DFT results

1. monoclinic ZrO₂, Cr substituting for Zr (Cr_Zr), charge -1, spin 3/2, about C1 symmetry: PBEsol on HSE06 geometries total spin population on the Cr atoms 2.81 electrons, total spin population on the O atoms 0.14 electrons, total spin population on the Zr atoms 0.06 electrons
2. zinc-blende SiGe, Cr substituting for Si (Cr_Si), an ordered alloy, charge 0, spin 1, about Td symmetry: r²SCAN on HSE06 geometries (remark: may be spin-contaminated) total spin population on the Cr atoms 3.27 electrons, total spin population on the Ge atoms -0.94 electrons, total spin population on the Si atoms -0.32 electrons
3. zinc-blende GaP (F-43m), Cr on Ga's site, charge 0, spin 3/2, about C3v symmetry: DD-PBE0 on HSE06 geometries total spin population on the Cr atoms 3.15 electrons, total spin population on the Ga atoms 0.14 electrons, total spin population on the P atoms -0.29 electrons